the gas-phase reaction SiH3(NHEt) → SiH2 + EtNH2 was studied in ωB97M-V//PBE0-D3(BJ) (remark: not checked against measurements), where its enthalpy of activation at 298 K (one step) equals 287.2 kJ/mol, its GTS − G_reactants at 298 K and 1 bar, single step equals 289 kJ/mol, its GTS − G_reactants at 500 K and 1 bar, single step equals 290 kJ/mol and its GTS − G_reactants at 700 K and 1 bar, single step equals 290 kJ/mol.
Within PW6B95-D3(BJ)//ωB97X-D3(BJ), the gas-phase oxidative addition CuCp + Si2H6 → Cu(SiH3)2Cp (remark: the same calculation in ωB97M-V missed its lab check on activation energies) is found to have a H(TS) − H(separated reactants) at 298 K on the singlet (S = 0) surface of -91.8 kJ/mol.
the gas-phase reaction InH2(SiH3) → InH + SiH4 was studied in ωB97M(2)//PBE0-D3(BJ) (remark: not checked against measurements), where its enthalpy of activation at 298 K (one step) equals 145.8 kJ/mol.
Within PW6B95-D3(BJ)//ωB97X-D3(BJ), the gas-phase abstraction Ir(MeCp)(cod) + H → Ir(cyclo[C(CH2)CHCHCHCH])(cod) + H2 (cod: 1,5-cyclooctadiene) (remark: the same calculation in ωB97M-V missed its lab check on activation energies) is found to have a 298 K activation enthalpy for the doublet channel measured from the separated-reactant asymptote of 17.7 kJ/mol.
the reaction of ScCl3 with HCOOH to form Sc(HCOO)Cl2 and HCl in the gas phase was studied in ωB97M-V//ωB97X-D3(BJ) (remark: this method missed its lab check on activation energies; the saddle lies below the separated products), where its H(TS) − H(separated reactants) at 298 K on the singlet (S = 0) surface equals -69.7 kJ/mol.
the gas-phase formation of Ga(SiHCl2)(CH3)2 and CH4 from Ga(CH3)3 and SiH2Cl2 by silylation was studied in PW6B95-D3(BJ)//ωB97X-D3(BJ) (remark: not checked against measurements), where its H(TS) − H(separated reactants) at 298 K on the singlet (S = 0) surface equals 129.9 kJ/mol.
the gas-phase formation of SiH3SiF3 and SiH3F from SiF4 and Si2H6 by silylation was studied in r2SCAN-D4//ωB97X-D3(BJ) (remark: not checked against measurements), where its H(TS) − H(separated reactants) at 298 K on the singlet (S = 0) surface equals 221.2 kJ/mol.
the gas-phase reaction Ti(NEt2)4 → TiH(NEt2)3 + EtN=CHMe was studied in ωB97M(2)//PBE0-D3(BJ) (remark: not checked against measurements), where its enthalpy of activation at 298 K (one step) equals 180.3 kJ/mol.
Within r2SCAN-D4//ωB97X-D3(BJ), the gas-phase abstraction pathway from Pt(CH3)2(CO)2 + H to Pt(CH2)(CH3)(CO)2 + H2 (remark: the same calculation in ωB97M-V missed its lab check on activation energies) is found to have a 298 K activation enthalpy for the doublet channel measured from the separated-reactant asymptote of -0.9 kJ/mol.
the gas-phase reaction Hf(MeCp)2Me(OMe) + H2O → Hf(MeCp)2(OH)(OMe) + CH4 was studied in r2SCAN-D4//PBE0-D3(BJ) (remark: not checked against measurements; the barrier from the reactants' complex may be much higher), where its apparent enthalpy barrier of the single step at 298 K, relative to infinitely separated reactants equals 39.4 kJ/mol.
Within CCSD(T)//PBE0-D3(BJ), the gas-phase reaction AlCl2(OtBu) → AlCl2(OH) + Me2C=CH2 (remark: not checked against measurements) is found to have an enthalpy of activation at 298 K (one step) of 242.2 kJ/mol.
the gas-phase reaction Al(CH3CH(CH2)CH3)3 → AlH(CH3CH(CH2)CH3)2 + CH3C(CH2)CH3 was studied in rev-vdW-DF2//PBE0-D3(BJ) (remark: the same calculation in ωB97M-V missed its lab check on main-group barriers; the saddle lies below the separated products), where its activation enthalpy at 298 K (one step) equals 82.2 kJ/mol.
the gas-phase reaction Al(C2H5)2(acac) → Al(CH3C(O)CHC(CH2)O)(C2H5) + C2H6 (acac: acetylacetonate) was studied in optB88-vdW//PBE0-D3(BJ) (remark: the same calculation in ωB97M-V missed its lab check on main-group barriers), where its activation enthalpy at 298 K (one step) equals 206.2 kJ/mol.
the gas-phase reaction SiH3Br → SiH2 + HBr was studied in PBE0-D3(BJ) (remark: not checked against measurements; the saddle lies below the separated products), where its enthalpy of activation at 298 K (one step) equals 290.9 kJ/mol and its single-step entropy of the transition state relative to the reactants at 298 K and 1 bar equals 28 J/(mol K).
the gas-phase reaction W(NtBu)2(NMe2)2 + SiH4 → W(NtBu)2H(NMe2) + SiH3(NMe2) was studied in PBE0-D3(BJ) (remark: not checked against measurements; a lower saddle may have been missed), where its apparent enthalpy barrier of the single step at 298 K, relative to infinitely separated reactants equals 41.9 kJ/mol and its activation entropy at 298 K and 1 bar for a single step, relative to separated reactants equals -181 J/(mol K).
the gas-phase reaction Al(N(CH3)2)2F → AlH(N(CH3)2)F + CH3NCH2 was studied in PBE0-D3(BJ) (remark: the same calculation in ωB97M-V missed its lab check on main-group barriers; the saddle lies below the separated products), where its activation enthalpy at 298 K (one step) equals 168.3 kJ/mol and its entropy change on activation at 298 K and 1 bar, one step equals 9 J/(mol K).
Within PBE0-D3(BJ)//ωB97X-D3(BJ), the gas-phase abstraction MoH2Cp2 + CH3 → MoHCp2 + CH4 (remark: the same calculation in ωB97M-V missed its lab check on activation energies) is found to have a 298 K activation enthalpy for the doublet channel measured from the separated-reactant asymptote of -0.9 kJ/mol.
the gas-phase reaction ZnMe(nPr) → ZnHMe + propene was studied in CCSD(T)//PBE0-D3(BJ) (remark: not checked against measurements), where its enthalpy of activation at 298 K (one step) equals 182.4 kJ/mol.
Within PBE0-D3(BJ), the gas-phase reaction GaH2(NEt2) → GaH3 + EtN=CHMe (remark: not checked against measurements) is found to have an enthalpy of activation at 298 K (one step) of 134.6 kJ/mol and a single-step entropy of the transition state relative to the reactants at 298 K and 1 bar of -8 J/(mol K).
the gas-phase reaction SiH(NMe2)3 + NH3 → SiH(NH2)(NMe2)2 + HNMe2 was studied in CCSD(T)//PBE0-D3(BJ) (remark: not checked against measurements; the barrier from the reactants' complex may be much higher), where its apparent enthalpy barrier of the single step at 298 K, relative to infinitely separated reactants equals 109.7 kJ/mol.
the gas-phase protolysis WOCl4 + (CH3)3CNH2 → WO((CH3)3CNH)Cl3 + HCl was studied in r2SCAN-D4//ωB97X-D3(BJ) (remark: the same calculation in ωB97M-V missed its lab check on activation energies), where its H(TS) − H(separated reactants) at 298 K on the singlet (S = 0) surface equals 18.9 kJ/mol.
Within ωB97M(2)//PBE0-D3(BJ), the gas-phase reaction Si(NMe2)3(OEt) → SiH(NMe2)3 + MeCHO (remark: not checked against measurements) is found to have an enthalpy of activation at 298 K (one step) of 298.1 kJ/mol.
Within PBE0-D3(BJ), the gas-phase reaction IrCl(CO)2 + NH3 → Ir(NH2)(CO)2 + HCl (remark: not checked against measurements; the saddle lies below the separated products; a lower saddle may have been missed; the barrier from the reactants' complex may be much higher) is found to have an apparent enthalpy barrier of the single step at 298 K, relative to infinitely separated reactants of 43.9 kJ/mol and an activation entropy at 298 K and 1 bar for a single step, relative to separated reactants of -148 J/(mol K).
the gas-phase reaction Te(OEt)2 + H2O → Te(OH)(OEt) + EtOH was studied in PBE0-D3(BJ) (remark: not checked against measurements; the barrier from the reactants' complex may be much higher), where its apparent enthalpy barrier of the single step at 298 K, relative to infinitely separated reactants equals 47.3 kJ/mol and its activation entropy at 298 K and 1 bar for a single step, relative to separated reactants equals -153 J/(mol K).